Computed values

- CaC12 in P6/mmm: r²SCAN+D3(BJ) volume 9.4 Å³ per atom
- Pt3Ge2Si2 in P-1, Ga substituting for Ge, 1 in 10: DFT-PBEsol density of states within about 0.4 eV of the Fermi level 0.311 states/eV per atom
- IrPtNi2Al4(1 0 0) surface in I4mm, d_slab = 6.1 Å: MACE-MPA-0 (machine-learned potential) surface energy 1.47 J/m²
- BaSn2F5I in Pmma, S substituting for F (site 3 of 3), 1 in 20: DFT-r2SCAN (remark: doubtful) net spin moment of the cell 1 μB
- Ga7As6Sb in Cm, substitutional germanium impurity at the arsenic site (Ge_As) (site 1 of 3), substitution level 1/12: r²SCAN+rVV10 computed widest gap near the Fermi level 0.663 eV, computed gap between filled and empty levels 0.000 eV
- Y4Pd2Ag in R-3m: DFT-HSE06 density of states within about 0.2 eV of the Fermi level 0.578 states/eV per atom
- V5Mo2 in C2/m: PET-OMat-S (machine-learned potential) formation energy -0.08 eV per atom
- Tl2CdGeS4 in I-42m, (001) surface, 13.0 Å film: DFT-HSE06 electron affinity 5.52 eV
- PdGaO2 in P63/mmc, neutral Ga vacancy, 32-atom cell: DFT-PBEsol density of states within about 0.4 eV of the Fermi level 0.501 states/eV per atom
- Mn4CrO8 in C2/m, substitutional nickel impurity at the manganese site (Ni_Mn) (site 2 of 3), substitution level 1/8: DFT-PBEsol (remark: not the ground state) density of states within about 0.4 eV of the Fermi level 0.444 states/eV per atom, spin polarisation near the Fermi level -9.91 %, net spin moment of the cell 30.65 μB, largest spin moment on one atom 3.723 μB
- KGeNO(1 0 0) surface in Pca21, d_slab = 14.4 Å: DFT-r2SCAN computed band gap 2.83 eV
- PdFeOTe in P4/nmm, (100) surface, 7.7 Å film: DFT-PBEsol work function 4.63 eV
- laurionite-type SrHOI(0 1 0) surface, d_slab = 6.3 Å: HSE12+SOC electron affinity 1.63 eV
- Ag2In3Sn2 in C2/m, (100) surface, 8.3 Å film: DFT-HSE06 (remark: doubtful) density of states within about 0.2 eV of the Fermi level 0.320 states/eV per atom
- ordered GaP0.25As0.75 in P-4m2, neutral phosphorus vacancy (V_P), 32 atoms per supercell: DFT-PBEsol (remark: doubtful) net spin moment of the cell 0.332 μB, largest spin moment on one atom 0.033 μB
- Ti6WIr5(0 1 0) surface in Cmmm, d_slab = 12.9 Å: DFT-HSE06 computed band gap 0.00 eV
- Na2LiScCl6 in R3, neutral chlorine vacancy (V_Cl) (site 1 of 2), 40 atoms per supercell: DFT-PBEsol computed widest gap near the Fermi level 4.221 eV, computed gap between filled and empty levels 0.000 eV
- ordered Cd0.5Hg0.5Se(0 1 0) surface in Cm, d_slab = 10.8 Å: DFT-r2SCAN electron affinity 4.66 eV
- MnAg4Pt4 in Cm: DFT-PBEsol density 15.11 g/cm³, mean distance to the nearest neighbour 2.734 Å, lattice constant a 11.84 Å, lattice constant b 3.965 Å, lattice constant c 8.352 Å, β of the conventional cell 134.8 °
- MgPbSnS3 in P3m1, (11-20) surface, 4.0 Å film: HISS computed band gap 3.32 eV
- Ag2Al(1 0 0) surface in P4/nmm, d_slab = 8.6 Å: MS-PBEl work function 4.01 eV
- HfFeCoGa in F-43m: mBEEF density of states within about 0.4 eV of the Fermi level 0.205 states/eV per atom
- MgCdSSe(1 1 0) surface in Pmn21, d_slab = 10.8 Å: TASK ionization potential 6.30 eV
- Ti6Co7Al16 in Fm-3m, Rh substituting for Co (site 1 of 2), 1 in 7: optB88-vdW density of states within about 0.4 eV of the Fermi level 0.722 states/eV per atom
- ordered Sn0.25Ge0.6875Si0.0625 in P3m1, neutral germanium vacancy (V_Ge) (site 6 of 11), 48-site supercell, all Δμ = 0 relative to the elemental phases: DFT-PBEsol formation energy 2.21 eV
- Au2AgPd7Sn2 in Cm: DFT-PBEsol density 12.82 g/cm³, mean distance to the nearest neighbour 2.761 Å, lattice constant a 6.016 Å, lattice constant b 9.066 Å, lattice constant c 7.206 Å, β of the conventional cell 102.0 °
- Sc2Cu2In in P4/mbm: DFT-HSE06 density of states within about 0.2 eV of the Fermi level 0.597 states/eV per atom
- dihafnium nitride(0 0 1) surface in Pnnm, d_slab = 4.8 Å: optB88-vdW work function 3.68 eV
- TiW3N4(1 0 0) surface in Imm2, d_slab = 5.7 Å: HSE12s density of states within about 0.2 eV of the Fermi level 0.469 states/eV per atom
- Sc4Co2Cu in R-3m: MACE-MPA-0 (machine-learned potential) bulk modulus 82 GPa
- Ca2Ru3CoB4 in P-4m2, substitutional nitrogen impurity at the boron site (N_B) (next to 4 Ru), substitution level 1/16: r²SCAN+rVV10 density of states within about 0.4 eV of the Fermi level 0.445 states/eV per atom
- Sr2RhAgN in P4/mmm: DFT-r2SCAN density of states within about 0.4 eV of the Fermi level 0.378 states/eV per atom, shear modulus (Hill average) 35.36 GPa, Young's modulus (Hill average) 90.64 GPa, elastic constant C11 109.3 GPa, elastic constant C12 22.42 GPa, elastic constant C13 35.85 GPa